Simulation summary

r2SCAN ΔSCF on r2SCAN+rVV10 geometries run on hydroxylated (010) surface of β-Ga2O3 with OH densities of 5.8 nm⁻² (terminal) and 5.8 nm⁻² (bridging), Cl atom (bonded to Ga of the surface; accepting 3 H bonds from O) of reacted SiMe3Cl (split into C3H9Si (on O) and Cl (on Ga)), θ = 0.73 nm⁻² (remark: not checked against measurements; other products may be lower) finished: Cl 2p3/2 binding energy shift relative to Cl bonded to Si in gas-phase trimethylchlorosilane = -1.91 eV, initial-state part of the Cl 2p3/2 shift (relative to Cl bonded to Si in gaseous SiMe3Cl) = -0.39 eV, final-state (screening) part of the Cl 2p3/2 shift (relative to Cl bonded to Si in gaseous SiMe3Cl) = -1.52 eV
HSE06 ΔSCF on r2SCAN+rVV10 geometries run on hydroxylated α-Al2O3(0001), with 5.1 terminal OH and 5.1 bridging OH per nm², Cl atom (bonded to Al of the surface; accepting an H bond from O) of reacted SiH2Cl2 (split into ClH3OSi (with OH from the slab, with no bond to the surface) and Cl (on Al)), coverage 0.73 per nm² (remark: not checked against measurements; other products may be lower) finished: Cl 2p3/2 XPS chemical shift referenced to the Cl atom bonded to Si in the free SiH2Cl2 molecule = -1.85 eV
PBEsol ΔSCF on r2SCAN+rVV10 geometries run on bare GaAs(110), Cl atom (bonded to As of the surface) of reacted Cl2 (split into Cl (on As) and Cl (on Ga)), coverage 0.74 per nm² (remark: not checked against measurements; other products may be lower) finished: Cl 2p3/2 binding energy shift relative to Cl bonded to Cl in gas-phase Cl2 = -4.30 eV
PBEsol ΔSCF on r2SCAN+rVV10 geometries run on bare diamond(100), with symmetric dimers (2×1), Cl atom (in BCl2; bonded to B; one of 2 alike) of reacted BCl3 (split into BCl2 (on C) and Cl (on C)), coverage 0.99 per nm² (remark: not checked against measurements; other products may be lower) finished: Cl 2p3/2 XPS chemical shift referenced to the Cl atom bonded to B in the free BCl3 molecule = -1.33 eV
HSE06 ΔSCF on r2SCAN+rVV10 geometries run on hydroxylated monoclinic ZrO2(-111), with 4.5 bridging OH per nm², Cl atom (bonded to Ta; accepting 2 H bonds from O; one of 3 alike) of intact adsorbed TaCl5, coverage 0.75 per nm² (remark: not checked against measurements; a bond of the surface opens) finished: ΔBE Cl 2p3/2 vs. gaseous TaCl5 reference averaged over 5 Cl atoms bonded to Ta = -2.29 eV
HSE06 ΔSCF on r2SCAN+rVV10 geometries run on amorphous Ta2O5 with 4.7 OH groups/nm², Cl atom (in AlCl2; bonded to Al; accepting an H bond from O) of the adsorbed product of the step O-H* + AlCl3 → O-AlCl2* + HCl, θ = 0.79 nm⁻² (remark: not checked against measurements; one small patch, and a learned potential made the glass; the surface is metastable, as it has a lower form; the product may have lower forms) finished: Cl 2p3/2 XPS chemical shift referenced to the Cl atom bonded to Al in the free AlCl3 molecule = -3.28 eV
PBEsol ΔSCF on r2SCAN+rVV10 geometries run on clean C54 TiSi2(001) surface, Cl atom (bonded to Ti of the surface) of reacted TaCl5 (split into Cl4Ta (on Si and Ti) and Cl (on Ti)), θ = 0.64 nm⁻² (remark: not checked against measurements; the thin slab distorts; the surface is metastable, as it has a lower form; other products may be lower) finished: ΔEB(Cl 2p3/2) + Φ(adsorbate-free surface), relative to the average over 5 Cl bonded to Ta in gaseous TaCl5 = -3.99 eV
RPBE ΔSCF on r2SCAN+rVV10 geometries run on bare Ta(110), Cl atom (in Cl4Ta; bonded to Ta, and to Ta of the surface; one of 2 alike) of the adsorbed product of the step TaCl5 → TaCl4* + Cl*, coverage 0.81 per nm² (remark: not checked against measurements; the product may have lower forms) finished: ΔEB(Cl 2p3/2) + Φ(adsorbate-free surface), relative to the average over 5 Cl bonded to Ta in gaseous TaCl5 = -1.97 eV
r2SCAN ΔSCF on r2SCAN+rVV10 geometries run on bare W(110) slab, Cl atom (in BCl2; bonded to B, and to W of the surface) of the adsorbed product of the step BCl3 → BCl2* + Cl*, θ = 0.88 nm⁻² (remark: not checked against measurements; the product may have lower forms) finished: BE(Cl 2p3/2) + Φ(adsorbate-free surface) − BE(Cl 2p3/2, Cl bonded to B in BCl3 gas) = -2.76 eV, Cl 2p3/2 BE shift, initial-state part (adsorbate-free surface WF added, reference: Cl bonded to B in gas-phase BCl3) = 0.35 eV, electronic relaxation part of the work-function-corrected chlorine 2p3/2 XPS shift vs. Cl attached to B in BCl3 vapour (Φ of the adsorbate-free surface added) = -3.11 eV
PBEsol ΔSCF on r2SCAN+rVV10 geometries run on Y2O3(111) (bixbyite, hydroxylated, bridging OH: 3.1 nm⁻²), Cl atom (bonded to 2 Y of the surface) of reacted MoO2Cl2 (split into ClMoO2 (on O and Y) and Cl (on Y)), θ = 0.52 nm⁻² (remark: not checked against measurements; other products may be lower) finished: Cl 2p3/2 XPS chemical shift referenced to the Cl atom bonded to Mo in the free MoO2Cl2 molecule = -4.66 eV
r2SCAN ΔSCF on r2SCAN+rVV10 geometries run on clean TiN(100), Cl atom (bonded to Si, and to Ti of the surface; one of 2 alike) of intact adsorbed SiCl2, θ = 0.86 nm⁻² (remark: not checked against measurements) finished: BE(Cl 2p3/2) + Φ(adsorbate-free surface) − BE(Cl 2p3/2, Cl bonded to Si in SiCl2 gas) = -3.42 eV, Cl 2p3/2 BE shift, initial-state part (adsorbate-free surface WF added, reference: Cl bonded to Si in gas-phase SiCl2) = -0.95 eV, electronic relaxation part of the work-function-corrected chlorine 2p3/2 XPS shift vs. Cl attached to Si in SiCl2 vapour (Φ of the adsorbate-free surface added) = -2.47 eV
PBEsol ΔSCF on r2SCAN+rVV10 geometries run on amorphous HfO2 with 6.7 OH per nm², Cl atom (bonded to Ta; accepting an H bond from O; one of 3 alike) of intact adsorbed TaCl5, coverage 0.84 per nm² (remark: not checked against measurements; one small patch, and a learned potential made the glass; a bond of the surface opens) finished: ΔBE Cl 2p3/2 vs. gaseous TaCl5 reference averaged over 5 Cl atoms bonded to Ta = -2.97 eV
r2SCAN ΔSCF on r2SCAN+rVV10 geometries run on clean anatase TiO2(101) surface, Cl atom (bonded to Al, and to Ti of the surface) of intact adsorbed AlMe2Cl, θ = 0.86 nm⁻² (remark: not checked against measurements) finished: ΔBE Cl 2p3/2 vs. gaseous AlMe2Cl reference (Cl bonded to Al) = -1.35 eV, initial-state part of the Cl 2p3/2 shift (relative to Cl bonded to Al in gaseous AlMe2Cl) = 0.28 eV, final-state (screening) part of the Cl 2p3/2 shift (relative to Cl bonded to Al in gaseous AlMe2Cl) = -1.63 eV
RPBE ΔSCF on r2SCAN+rVV10 geometries run on Ir(111), with a quarter layer of O in fcc hollows (2×2), Cl atom (bonded to Ir of the surface) of reacted TaCl5 (split into Cl4Ta (on Ir and O) and Cl (on Ir)), coverage 0.98 per nm² (remark: not checked against measurements; other products may be lower) finished: ΔEB(Cl 2p3/2) + Φ(adsorbate-free surface), relative to the average over 5 Cl bonded to Ta in gaseous TaCl5 = -3.46 eV
PBEsol ΔSCF on r2SCAN+rVV10 geometries run on amorphous SiO2 terminated with 2.1 OSiMe3 and 2.1 OH per nm², Cl atom (bonded to Si of the surface) of reacted BCl3 (split into CH3BCl2 (with CH3 from the slab, with no bond to the surface) and Cl (on Si)), θ = 0.69 nm⁻² (remark: not checked against measurements; one small patch, and a learned potential made the glass; the surface is metastable, as it has a lower form; other products may be lower) finished: Cl 2p3/2 XPS chemical shift referenced to the Cl atom bonded to B in the free BCl3 molecule = -2.35 eV
PBEsol ΔSCF on r2SCAN+rVV10 geometries run on adsorbate-free cubic-phase TaN(100) with structural distortion, Cl atom (bonded to Si) of intact adsorbed SiCl4, θ = 0.65 nm⁻² (remark: not checked against measurements; the thin slab distorts; the surface is metastable, as it has a lower form; partly dissociated, with a bond stretched by over 18%; the slab is probably too thin, so it may be 0.4 eV off; at best metastable, as a reacted form is lower) finished: BE(Cl 2p3/2) + Φ(adsorbate-free surface) − BE(Cl 2p3/2, Cl bonded to Si in SiCl4 gas) = -3.54 eV
r2SCAN ΔSCF on r2SCAN+rVV10 geometries run on clean Cu2O(111), Cl atom (bonded to Cu of the surface) of reacted SiCl4 (split into Cl3Si (on Cu and O) and Cl (on Cu)), θ = 0.81 nm⁻² (remark: not checked against measurements; another termination may be more stable; the surface is metastable, as it has a lower form; includes a rearrangement of the slab; other products may be lower) finished: Cl 2p3/2 XPS chemical shift referenced to the Cl atom bonded to Si in the free SiCl4 molecule = -3.63 eV, initial-state contribution to the chlorine 2p3/2 chemical shift from chlorine bonded to silicon in SiCl4 vapour = -1.27 eV, screening contribution to the Cl 2p3/2 binding energy shift with respect to Cl bound to Si in gaseous SiCl4 = -2.36 eV
RPBE ΔSCF on r2SCAN+rVV10 geometries run on bare Pd(111) slab, Cl atom (bonded to 3 Pd of the surface) of reacted HCl (split into Cl (on Pd) and H (on Pd)), θ = 0.95 nm⁻² (remark: not checked against measurements; other products may be lower) finished: BE(Cl 2p3/2) + Φ(adsorbate-free surface) − BE(Cl 2p3/2, Cl bonded to H in HCl gas) = -4.28 eV
PBEsol ΔSCF on r2SCAN+rVV10 geometries run on hydroxylated rutile SnO2(110) (OH_t 4.7 nm⁻², OH_br 4.7 nm⁻²), Cl atom (in Cl3Ti; bonded to Ti; one of 2 alike) of the adsorbed product of the step O-H* + TiCl4 → O-TiCl3* + HCl, θ = 0.78 nm⁻² (remark: not checked against measurements; the product may have lower forms) finished: Cl 2p3/2 XPS chemical shift referenced to the Cl atom bonded to Ti in the free TiCl4 molecule = -2.83 eV
r2SCAN ΔSCF on r2SCAN+rVV10 geometries run on bare hexagonal La2O3(0001), Cl atom (bonded to 2 La of the surface) of reacted SiH2Cl2 (split into ClH2Si (on La and O) and Cl (on La)), coverage 0.83 per nm² (remark: not checked against measurements; other products may be lower; a little less sure, as it converged slowly) finished: Cl 2p3/2 XPS chemical shift referenced to the Cl atom bonded to Si in the free SiH2Cl2 molecule = -4.04 eV, screening contribution to the Cl 2p3/2 binding energy shift with respect to Cl bound to Si in gaseous SiH2Cl2 = -1.74 eV
HSE06 ΔSCF on r2SCAN+rVV10 geometries run on Cl-terminated Si(100)-(2×1) (one Cl per dimer atom), Cl atom (in Cl2S, which has no bond to the surface; bonded to S; one of 2 alike) of reacted SOCl2 (split into Cl2S (with no bond to the surface) and O (on Si)), θ = 0.85 nm⁻² (remark: not checked against measurements; other products may be lower; less sure, as electrons probably drifted into a level that the hole pulls down) finished: Cl 2p3/2 XPS chemical shift referenced to the Cl atom bonded to S in the free SOCl2 molecule = -1.08 eV
r2SCAN ΔSCF on r2SCAN+rVV10 geometries run on Ru(0001)-(2×2) with 0.25 ML of O in hcp sites, Cl atom (bonded to Si, and to Ru of the surface) of intact adsorbed SiMeCl3, θ = 0.99 nm⁻² (remark: not checked against measurements; at best metastable, as a reacted form is lower) finished: core-level Cl 2p3/2 binding-energy shift (relative to Cl bonded to Si in gaseous SiMeCl3, after adding the adsorbate-free surface's work function) = -1.03 eV, initial-state part of the Cl 2p3/2 shift (relative to Cl bonded to Si in gaseous SiMeCl3, after adding the adsorbate-free surface's work function) = 1.36 eV, final-state (screening) part of the Cl 2p3/2 shift (relative to Cl bonded to Si in gaseous SiMeCl3, after adding the adsorbate-free surface's work function) = -2.39 eV
r2SCAN ΔSCF on r2SCAN+rVV10 geometries run on AlN(10-10) with one NH2 adsorbed at each top-layer Al site and one H at each top-layer N site, Cl atom (in Cl3Ti; bonded to Ti) of the adsorbed product of the step N-H* + TiCl4 → N-TiCl3* + HCl, θ = 1.08 nm⁻² (remark: not checked against measurements; the product may have lower forms) finished: Cl 2p3/2 XPS chemical shift referenced to the Cl atom bonded to Ti in the free TiCl4 molecule = -4.66 eV, initial-state contribution to the chlorine 2p3/2 chemical shift from chlorine bonded to titanium in TiCl4 vapour = -3.73 eV, screening contribution to the Cl 2p3/2 binding energy shift with respect to Cl bound to Ti in gaseous TiCl4 = -0.93 eV
RPBE ΔSCF on r2SCAN+rVV10 geometries run on pristine CoSi2(111) terminated by a complete Si–Co–Si triple layer, Cl atom (in Cl3Ta; bonded to Ta, and to Si of the surface) of reacted TaCl5 (split into Cl3Ta (on Co and Si), Cl (on Si) and Cl (on Co and Si)), θ = 0.91 nm⁻² (remark: not checked against measurements; other products may be lower) finished: ΔEB(Cl 2p3/2) + Φ(adsorbate-free surface), relative to the average over 5 Cl bonded to Ta in gaseous TaCl5 = -2.15 eV